Simulation summary

[GGA-PBEsol] Ti at the Σ7 (21-30)[0001] symmetric tilt grain boundary in hcp Ru, 1.64 solute atoms per nm² (remark: the same calculation in r2SCAN missed its lab check): lowest segregation energy E_seg,min with respect to the most stable solute site in bulk Ru (negative if bound) = -1.03 eV